{"formula": "PtLiZn", "sg": "I4mm", "case": "on the lattice of PtAuZn", "xc": "r²SCAN-L", "calculated energy gap [eV]": 0.0}
{"formula": "Pd2In3", "sg": "P-3m1", "case": "-0.8% biaxial strain in the (0001) plane", "xc": "HSE", "average volume per atom [Å^3/atom]": 20}